{"compound": "ZrNbMo₂N₄", "space_group": "P3̄m1", "method": "DFT (r2SCAN)", "theoretical bandgap energy [eV]": 0.00}
{"compound": "lanthanum monosilicate", "space_group": "C2/c", "method": "DFT (r2SCAN)", "theoretical bandgap energy [eV]": 4.50, "lab value": "La2SiO5 (P21/c): optical gap 4.94 eV (undoped, indirect-allowed Tauc plot, diffuse reflectance)"}
{"compound": "BaSrSb₂O₆", "space_group": "Cm", "method": "DFT (LDA)", "theoretical bandgap energy [eV]": 0.85}
{"compound": "CdZrO3", "space_group": "R-3", "system": "on the lattice of NiZrO3", "method": "hybrid DFT (HSE06)", "theoretical bandgap energy [eV]": 5.45}